First-principles data

1. scandium trialuminide [Pm-3m], L12 structure, in shear on (111) along [-1-12], other stresses relaxed: RPBE (remark: past the first instability in r2SCAN) τ_true(γ = 21%) 9.26 GPa, τ_true(γ = 24.5%) 9.98 GPa, τ_true(γ = 28%) 10.4 GPa, τ_true(γ = 31.5%) 10.6 GPa, τ_true(γ = 33.2%) 10.4 GPa, τ_true(γ = 35%) 10.1 GPa